DFT results

1. triclinic Bi12PdTa3O27F [P1, triclinic]: HSE06 ΔHf -1.53 eV/atom
2. SnSiSe4 [I-4]: r2SCAN ΔHf -0.46 eV/atom
3. Ca10FeMo9O40 [I-4]: r²SCAN+U ΔHf -2.56 eV/atom
4. Sc12Co6In [Im-3]: r2SCAN ΔHf -0.22 eV/atom
5. tetragonal Ni4Zn2GaGe [P4/mmm, tetragonal]: r2SCAN ΔHf -0.28 eV/atom
6. rhombohedral YAl3C3 [R-3m, rhombohedral]: r2SCAN ΔHf -0.38 eV/atom
7. hexagonal ZnWN2 [P63/mmc, hexagonal]: r²SCANh ΔHf -0.42 eV/atom
8. monoclinic Ca3Mn2Si3O12 [C2/c, monoclinic]: HSE06 ΔHf -2.81 eV/atom
9. hexagonal Ba7I2F12 [P-6, hexagonal]: r2SCAN ΔHf -3.88 eV/atom
10. orthorhombic Tl2ZrO3 [Cmcm, orthorhombic]: r2SCAN ΔHf -2.16 eV/atom
11. monoclinic Bi15Te22 [Cm, monoclinic]: r²SCAN+rVV10 ΔHf -0.20 eV/atom
12. tetragonal BaPdPtGe2 [I-4m2, tetragonal]: revTPSS ΔHf -0.69 eV/atom